Simulation summary

* pristine Co(0001), surface Co atom (bonded to 9 Co, and to C of the adsorbate; 0.1 Å above the adsorbate-free surface's top heavy atom; one of 2 alike) beside reacted RuCp2 (split into C10H9Ru (on Co) and H (on Co)), surface coverage 1.19 nm⁻²: r2SCAN ΔSCF on r2SCAN+rVV10 geometries (remark: its lab check passed, but had no case like this; other products may be lower; about the mean of a spin-split line) Co 2p3/2 chemical shift referenced to the substrate's own Co 2p3/2 line -0.15 eV, initial-state Co 2p3/2 chemical shift referenced to the substrate signal -0.15 eV, final-state (screening) contribution to the Co 2p3/2 binding energy shift from the substrate line 0.00 eV
* adsorbate-free (111) surface of CoSi$_2$ with Si/Co/Si as its top three atomic layers, surface Co atom (bonded to 7 Si, and to Si of the adsorbate; 0.4 Å below the adsorbate-free surface's top heavy atom) beside reacted SiF4 (split into F3Si (on Co) and F (on Si)), surface coverage 0.91 nm⁻²: RPBE ΔSCF on r2SCAN+rVV10 geometries (remark: its lab check passed, but had no case like this; other products may be lower) Co 2p3/2 chemical shift referenced to the substrate's own Co 2p3/2 line 0.11 eV